At the MS0 level, an Al atom occupying a Hg lattice site in tetragonal MgCd2HgTe4 (space group I-42m) (substituted fraction x = 1/4) (remark: doubtful: it includes the strain energy of another functional's geometry) shows a substitution energy of 0.3 eV.
According to PET-OMat-S (machine-learned potential), a Sn atom occupying a Cr lattice site (8-fold site) in trigonal Cr4VTe8 (space group P-3m1) (substituted fraction x = 1/8) has a substitution energy of 0.3 eV.